DFT results

a shorted capacitor of wurtzite Al0.67Sc0.33N (0001) between Al(111) electrodes, 8 cation planes thick, ordered alloy with zigzag chains of the rarer cation, fcc Al strained to fit the film, abrupt single-domain model, with 1/3 N removed and 1/3 O added for each outermost cation at its top interface
functional: r2SCAN+rVV10
remark: not checked against measurements; an electrode reconstructed; such voltages were far off in lab checks, mostly with the wrong sign
built-in voltage (top electron barrier minus bottom, at zero displacement field): -0.38 V

ferroelectric o-phase (Pca21) Hf0.5Zr0.5O2 (001) layer between two grounded W (110) contacts, 8 cation planes thick, ordered alloy, bcc W strained to fit the film, single domain, polarization counted from cubic fluorite, with Si in place of all the outermost cations at its top interface
functional: RPBE on r2SCAN+rVV10 geometries
remark: not checked against measurements; an interface reacted; such voltages were far off in lab checks, mostly with the wrong sign
built-in voltage (top electron barrier minus bottom, at zero displacement field): -0.28 V

polar tetragonal (P4mm) PbTiO3(001) slab between the (001) faces of two short-circuited platinum electrodes, 17 cation planes thick, ending in TiO2, fcc Pt strained to fit the film, abrupt single-domain model, with Hf in place of all the outermost cations at its top interface
functional: RPBE on r2SCAN+rVV10 geometries
remark: not checked against measurements; such voltages were far off in lab checks, mostly with the wrong sign
built-in voltage (top electron barrier minus bottom, at zero displacement field): 0.31 V

ferroelectric o-phase (Pca21) Hf0.5Zr0.5O2 (001) layer between two grounded Mo (110) contacts, monodomain film of 8 cation planes, chemically ordered, abrupt contacts, mismatch taken up by straining the bcc Mo, cubic fluorite as the zero of P, top interface decorated with 1/6 extra O per cation in the topmost plane
functional: r2SCAN+rVV10
remark: not checked against measurements; such voltages were far off in lab checks, mostly with the wrong sign
built-in voltage (top electron barrier minus bottom, at zero displacement field): -0.09 V

wurtzite-phase Al0.67Sc0.33N(0001) layer between two platinum (111) contacts held at the same potential, 8 cation planes thick, ordered alloy with zigzag chains of the rarer cation, fcc Pt strained to fit the film, abrupt single-domain model, with 1/3 N removed and 1/3 O added for each outermost cation at its top interface
functional: TASK on r2SCAN+rVV10 geometries
remark: not checked against measurements; such voltages were far off in lab checks, mostly with the wrong sign
built-in voltage (top electron barrier minus bottom, at zero displacement field): -0.31 V

shorted FeCAP made of (001)-oriented Pca21 Hf0.5Zr0.5O2 and (111)-oriented, titanium-terminated TiN electrodes, 8 cation planes thick, ordered alloy, rock-salt TiN strained to fit the film, abrupt single-domain model, polarization counted from cubic fluorite, with 1 O added for each outermost cation at its top interface
functional: PBEsol on r2SCAN+rVV10 geometries
remark: not checked against measurements; a band edge is near the Fermi level in r2SCAN+rVV10, so carriers may spill into the film; such voltages were far off in lab checks, mostly with the wrong sign
built-in voltage (top electron barrier minus bottom, at zero displacement field): 0.25 V

ferroelectric o-phase (Pca21) Hf0.5Zr0.5O2 (111) layer between two grounded Ru (0001) contacts, 6 cation planes thick, ordered alloy, hcp Ru strained to fit the film, abrupt single-domain model, polarization counted from cubic fluorite, with Nb in place of all the outermost cations and 1/2 O added for each outermost cation at its top interface
functional: LDA on r2SCAN+rVV10 geometries
remark: not checked against measurements; such voltages were far off in lab checks, mostly with the wrong sign
built-in voltage (top electron barrier minus bottom, at zero displacement field): -0.29 V

short-circuited TiN(111)/Al0.67Sc0.33N(0001)/TiN(111) capacitor with a wurtzite film and Ti-terminated electrodes, 8 cation planes thick, ordered alloy with zigzag chains of the rarer cation, rock-salt TiN strained to fit the film, abrupt single-domain model, with 1/3 N removed for each outermost cation at its top interface
functional: TASK on r2SCAN+rVV10 geometries
remark: not checked against measurements; the electrode is strained by up to 5.6%; such voltages were far off in lab checks, mostly with the wrong sign
built-in voltage (top electron barrier minus bottom, at zero displacement field): -0.70 V